1. thallium yttrium scandium selenide Tl3YSc2Se6 [#12]: r2SCAN+rVV10 volume per atom 27 Å^3/atom